First-principles data

formula; symmetry; case; method; remark; result
AgLi2LaP2 (silver lithium lanthanum phosphide); P-3m1; uniaxial strain ∥ [0001]: -1.5%; GW (G0W0 from r2SCAN); -; calculated energy gap 0.70 eV
HfZr2C3 (hafnium zirconium carbide); P3m1; (0001)-plane biaxial strain: +0.8%; HSE06; -; strain component in the direction normal to (0001) -0.765 %
Na4HgSb2; R-3m; -; PBEsol; -; V/N 33.3 Å³/atom
ordered AuAlS0.5Te0.5Se; C2; -; HSE06; doubtful: it includes the strain energy of another functional's geometry; E_f -0.58 eV per atom
Nb4B2SnTe; P-6m2; +2.4% uniaxial strain along [11-20], other dimensions held; r²SCAN; -; "density of electronic states g(E) within roughly 0.2 eV on either side of the Fermi level 0.388 states/eV per atom; energy relative to the unstrained structure 6.849 meV atom⁻¹; longitudinal stress in uniaxial tension (+) or compression (−) 5.361 GPa"
K3In2Br5 (potassium indium bromide); I4/mmm; sheared by +1.12% between the [110] and [001] axes; BLYP; -; "energy relative to the unstrained structure 0.082 meV atom⁻¹; shear stress τ 0.060 GPa"
YTeH; C2/m; -; PBE0-1/3+SOC; -; calculated energy gap 1.75 eV
KGeAs; P3m1; -; PBEsol; without LO-TO splitting; highest-frequency Γ mode without LO–TO splitting 257 cm-1